Calculated properties

| Crystal | System | Functional | Remark | Result |
|---|---|---|---|---|
| reaction AlH(Me-amd)* → Al(Me-amd)* + H* on Ru(0001) | Me-amd: N,N'-dimethylacetamidinate | rev-vdW-DF2 | this method missed its lab check | forward activation barrier from the adsorbed reactant 0.10 eV |
| H2(a) → 2 H(a) over Rh(211) | - | rev-vdW-DF2 | this method missed its lab check; it probably has a faster way to split | forward activation barrier from the adsorbed reactant 0.01 eV; apparent activation energy relative to the gas-phase reactant -0.58 eV |
| surface reaction IrCl_ad → Ir_ad + Cl_ad on Si/Ir(111) (Si precoverage 16.5 atoms nm⁻²) | in-plane cell area 1.03 nm² | r2SCAN+rVV10//rev-vdW-DF2 | the same calculation in rev-vdW-DF2 missed its lab check on clean surfaces' barriers; the surface itself rearranges; the layer rearranges into a lower form than its reference; an adsorbed state may be short-lived; the layer has a lower arrangement that the search missed; the saddle has no imaginary mode on a rigid slab; counts from the reactant's rearranged layer; the top may be too high, as its layer is in a higher form than the reactant's; the layer is metastable | forward activation barrier from the adsorbed reactant 0.67 eV |
| reaction Mo(CH3NCH2)(N(CH3)2)* → Mo(N(CH3)2)* + CH3NCH2* on Mo(111) | - | r2SCAN+rVV10//rev-vdW-DF2 | the same calculation in rev-vdW-DF2 missed its lab check | forward activation barrier from the adsorbed reactant 0.69 eV |
| H atom transfer from adsorbed CH2CC to the Al-terminated θ-CuAl2(001) surface, leaving CHCC* | - | optB88-vdW//rev-vdW-DF2 | the same calculation in rev-vdW-DF2 missed its lab check; the surface itself rearranges | forward activation barrier from the adsorbed reactant 1.63 eV |
| dissociation of adsorbed CH3I into adsorbed CH3 and I on the Ni/Si-terminated NiSi(111) surface | - | rev-vdW-DF2 | this method missed its lab check | forward activation barrier from the adsorbed reactant 0.62 eV; apparent activation energy relative to the gas-phase reactant 0.00 eV |
| bond scission in SiBr3CH3* giving SiBr3* and CH3* on C49-TiSi2(021) terminated by Si atoms (lattice constants a < c < b) | - | RPBE//rev-vdW-DF2 | the reactant is unbound in this method, so this means little | forward activation barrier from the adsorbed reactant 1.83 eV |
| the reaction Si(CH3)(OC(CH3)(CHC(CH3)(O)))* → SiOC(CH3)(CHC(CH3)(O))* + CH3* on Ni(111) | - | RPBE//rev-vdW-DF2 | - | forward activation barrier from the adsorbed reactant 1.46 eV |
| the reaction MoCl2* → MoCl* + Cl* on Si-terminated hexagonal MoSi2(10-11) | - | rev-vdW-DF2 | this method missed its lab check; a bond is so stretched that an adsorbate may be little more than its pieces; the barrier may be too low, as DFT didn't follow the whole path; the barrier may be far too high, as the path may not begin at the reactant's lowest pose; the path may not begin at the reactant's pose | forward activation barrier from the adsorbed reactant 0.41 eV |
| loss of one H atom from adsorbed SiH3N(CH3)2 to the surface, forming SiH2N(CH3)2* and H*, on Si-terminated Mo3Si(110) | - | optB88-vdW//rev-vdW-DF2 | the same calculation in rev-vdW-DF2 missed its lab check; the top lies below the separated reactants or products | forward activation barrier from the adsorbed reactant 0.13 eV; apparent activation energy relative to the gas-phase reactant -1.96 eV |
| bond cleavage in COH* yielding CO* and H* on the Mo/N-terminated (001) facet of β-phase Mo2N | - | rev-vdW-DF2 | this method missed its lab check | forward activation barrier from the adsorbed reactant 0.94 eV |
| splitting of adsorbed TaNBr2 into adsorbed TaNBr and one bromine adatom on the nitrogen-terminated (10-11) plane of epsilon-phase TaN | - | optB88-vdW//rev-vdW-DF2 | the same calculation in rev-vdW-DF2 missed its lab check | forward activation barrier from the adsorbed reactant 0.38 eV |
| fragmentation of surface-bound SiClN(C(CH3)(NCH(CH3)2))(CH(CH3)2) into surface-bound SiN(C(CH3)(NCH(CH3)2))(CH(CH3)2) and one Cl adatom on silicon-terminated NiSi2(111) | - | r2SCAN+rVV10//rev-vdW-DF2 | the same calculation in rev-vdW-DF2 missed its lab check | forward activation barrier from the adsorbed reactant 0.64 eV |
| loss of one Br atom from adsorbed SiBr2Cl2 to the surface, forming SiBrCl2* and Br*, on Si-terminated NbSi2(10-12) | - | r2SCAN+rVV10//rev-vdW-DF2 | the same calculation in rev-vdW-DF2 missed its lab check | forward activation barrier from the adsorbed reactant 0.40 eV; apparent activation energy relative to the gas-phase reactant -0.08 eV |
| dissociation of adsorbed C2H2 into adsorbed CHC and H on the Al/Sc-terminated Al3Sc(111) surface | - | optB88-vdW//rev-vdW-DF2 | the same calculation in rev-vdW-DF2 missed its lab check | forward activation barrier from the adsorbed reactant 1.47 eV; apparent activation energy relative to the gas-phase reactant -0.89 eV |
| loss of one H atom from adsorbed AlH3Cl to the surface, forming AlH2Cl* and H*, on Al-terminated Al3Ta(110) | - | optB88-vdW//rev-vdW-DF2 | the same calculation in rev-vdW-DF2 missed its lab check | forward activation barrier from the adsorbed reactant 0.19 eV |
| CH3CHCH2* ⟶ CH3CHCH* + H* at the Ni-terminated (100) facet of δ-phase Ni2Si (lattice constants b < a < c) | - | r2SCAN+rVV10//rev-vdW-DF2 | the same calculation in rev-vdW-DF2 missed its lab check | forward activation barrier from the adsorbed reactant 0.90 eV; apparent activation energy relative to the gas-phase reactant -0.65 eV |
| Al(CH3)ClI* → AlClI* + CH3* on Al-terminated Al3Ti(110) | - | r2SCAN+rVV10//rev-vdW-DF2 | the same calculation in rev-vdW-DF2 missed its lab check; the top lies below the separated reactants or products | forward activation barrier from the adsorbed reactant 0.34 eV; apparent activation energy relative to the gas-phase reactant -1.64 eV |
| Ti(HCl)(NH)Cl3* formation from Ti(NH2)Cl4* on N/Ti-terminated TiN(100) | - | r2SCAN+rVV10//rev-vdW-DF2 | the same calculation in rev-vdW-DF2 missed its lab check | forward activation barrier from the adsorbed reactant 1.48 eV |
| splitting of CH2C(C)CHCHC* into CHCHC* and CH2CC* on the scandium/silicon-terminated (010) face of ScSi (c the shortest axis, b the longest) | - | rev-vdW-DF2 | this method missed its lab check | forward activation barrier from the adsorbed reactant 1.38 eV |
| H-elimination step cyclo[CH2CH2CH2CH2CH2CH]* → cyclo[CH2CH2CH2CH2CHCH]* + H* on an W(110) slab | - | optB88-vdW//rev-vdW-DF2 | the same calculation in rev-vdW-DF2 missed its lab check | forward activation barrier from the adsorbed reactant 0.37 eV |
| reaction Al(C2H5)2(acac)* → Al(C2H5)(acac)* + C2H5* on Al/Ni-terminated NiAl(110) | acac: acetylacetonate | optB88-vdW//rev-vdW-DF2 | the same calculation in rev-vdW-DF2 missed its lab check | forward activation barrier from the adsorbed reactant 0.90 eV; apparent activation energy relative to the gas-phase reactant -0.23 eV |